Calculated properties

cubic Sc2O3, defect pair of hydrogen in an interstitial position and an oxygen monovacancy, charge +1, C1 symmetry, local vibrational mode: the highest of 3 by RPBE at r²SCAN's lattice (remark: the H fills the vacancy) → ω_harm 1147 cm⁻¹
zinc-blende ZnS (F-43m), Au on Zn's site, charge -1, atom: S with 3 Zn at 2.28 Å and 1 Au at 2.48 Å, 2.5 Å from the defect by r²SCAN ΔSCF (remark: such values missed their lab check, which had only other elements) → S 2p binding energy shift with respect to the pristine bulk -0.76 eV, S 2p BE shift due to initial-state effects, relative to the perfect lattice -0.66 eV, final-state term of the S 2p CLS (referenced to the defect-free bulk) -0.10 eV
gaseous InMe3(py), name: trimethyl(pyridine)indium by G0W0@ωB97X-D3(BJ)//ωB97X-D3(BJ) (remark: not checked against measurements) → binding energy of the occupied level numbered 14 from the HOMO, degenerate sets counted once 20.5 eV, binding energy of the occupied level numbered 15 from the HOMO, degenerate sets counted once 20.9 eV, binding energy of the occupied level numbered 16 from the HOMO, degenerate sets counted once 21.2 eV, binding energy of the occupied level numbered 17 from the HOMO, degenerate sets counted once 21.4 eV, binding energy of the occupied level numbered 18 from the HOMO, degenerate sets counted once 22.4 eV, binding energy of the occupied level numbered 19 from the HOMO, degenerate sets counted once 22.7 eV
Pca2₁ Hf0.5Zr0.5O2 with 6.25% Er on cation sites, compensated by vacancies on 1.56% of O sites, (111)-oriented film at -2% epitaxial strain, biaxial, one Hf15Zr15Er2O63 special quasirandom structure, uniform switching in which polar layers become spacers and vice versa by LDA (remark: the same calculation in r2SCAN+rVV10 missed its lab check; real films switch at far lower fields) → Ec,int from the path's maximum slope, forward direction 8.2 MV/cm, intrinsic coercive field from the maximum slope of the switching path, backward 6.4 MV/cm
SiO2/Si(001) interface (model 2), Si dangling bond (backed by three Si, a model of the Pb1 centre) near the interface, 1.1 Å into the Si from interface 2, total charge 0, reaction: Si• + HF → Si-F + H by HSE06 (remark: one path at one site in one model; the released atom ends up bonded, not free; an end point may not be fully relaxed; the products have a lower arrangement; not checked against measurements) → final-state energy on the reaction path, measured from the unreacted neutral dangling bond and isolated HF -0.05 eV
InGaZnO4 (P2/m), W on In's site next to Zn on Ga's site, Ga and Zn ordered in rows, charge 0, spin 1, on the In site with 6 O at a mean 2.19 Å, about Cs symmetry, nucleus: W with 6 O at 2.02 to 2.14 Å, part of the defect and with the most spin by HSE06 (remark: transition-metal guests' couplings missed their lab check; sensitive to the k-mesh; rough, as it's sensitive to the k-mesh; the orbital term is left out, and may be large; the isotropic part lacks core polarization; in a test radical the isotropic part was over 25% off the all-electron value) → axial hyperfine parameter b for ¹⁸³W (with A∥ = a + 2b) 16.4 MHz
additional B atom in a-Ti35Al15N50, averaged over structural models by r²SCAN (remark: not checked against measurements; the glass itself settled at a site, which makes this unsure; the glass itself settled at a saddle, which makes this unsure; a most stable site has a host atom moved to another place, and a lower one may have been missed; a site's energy may be too low, if the glass itself settled; a cell of the glass isn't fully settled; the settled glass's own saddles weren't calculated, which makes the barrier unsure; a learned potential made the glass) → zero-point vibrational correction to Ea for diffusion -0.03 eV
SiFCH3* dissociation to CH3* and SiF* on the Si termination of ZrSi2(021) (c < a < b setting) by harmonic transition-state theory on r²SCAN+rVV10//rev-vdW-DF2 (remark: the same calculation in rev-vdW-DF2 missed its lab check on barriers) → log₁₀ of the forward rate constant kf (s⁻¹) at 200 °C -2.7, log₁₀ of the forward rate constant kf (s⁻¹) at 300 °C -0.1, log₁₀ of the forward rate constant kf (s⁻¹) at 400 °C 1.7, 300 °C reverse rate constant per site at unit coverages, log10(k/s⁻¹) -4.8
the reaction Si2H6* → 2 SiH3* on Si-terminated tetragonal MoSi2(112) precovered with 3.6 (Cp) per nm², 1.65 nm² cell by RPBE//rev-vdW-DF2 (remark: not checked against measurements; the layer rearranges into a higher form than its reference, and a lower one may exist; the search may have missed a lower arrangement of the layer) → reaction energy relative to isolated adsorbed species, without coadsorbate interactions 0.59 eV
CH3CH2I(ads) → CH2CH2I(ads) + H(ads) on Ir(111) at a F precoverage of 11.6 nm⁻², lateral cell area: 1.03 nm² by rev-vdW-DF2 (remark: this method missed its lab check on clean surfaces' barriers) → Ea from the adsorbed reactant 0.97 eV, reverse activation energy relative to the separately adsorbed products 0.98 eV, change in apparent activation energy relative to the clean surface, both measured from the gas phase -0.46 eV
2H-AlN, defect pair of a nitrogen self-interstitial and boron incorporated on the aluminum sublattice, charge +3, Cs symmetry, local vibrational mode: the 4th highest of 5 by r²SCAN (remark: the structure may be metastable in r2SCAN) → fraction of the mode's kinetic energy localized on the defect's B atom 0.37, squared amplitude of the normalized mass-weighted eigenvector on one N atom at a distance of 1.35 Å from the defect N 0.19, mode kinetic energy fraction on N at 1.45 Å from the defect B atom (higher value of 2 such neighbors) 0.12, mode kinetic energy fraction on N at 1.45 Å from the defect B atom (lower value of 2 such neighbors) 0.12, fraction of the mode's kinetic energy localized on the defect's N atom 0.10, squared amplitude of the normalized mass-weighted eigenvector on one N atom at a distance of 1.30 Å from the defect N 0.04
the reaction Mo(PhMe)2* → Mo(cyclo[C(CH2)CHCHCHCHCH])(PhMe)* + H* on Mo(110) precovered with 9.1 O per nm², 1.75 nm² cell by r²SCAN+rVV10//rev-vdW-DF2 (remark: this method puts whole depositions too far uphill; includes a transfer of charge that depends on the cell, and is probably overstated) → reaction energy relative to isolated adsorbed species, without coadsorbate interactions -1.78 eV